DFT results

Ti2CSi (Imm2), (100) surface, 7.3 Å film | DFT (LDA) | D(E) averaged from about 0.2 eV below to about 0.2 eV above EF: 0.971 states/eV per atom